First-principles data

isolated slab of 6 cation layers cleaved from bulk rutile TiO2 (P42/mnm) along the (110) plane, 2 Ga_Ti and 1 V_O in a bare 2×1 cell of 38 Å², dopants in the first subsurface cation layer | one-shot HSE06 on r2SCAN+rVV10 orbitals and geometries (remark: not checked against measurements) | solution energy (taking up β-Ga2O3 and giving off rutile TiO2): 0.918 eV per Ga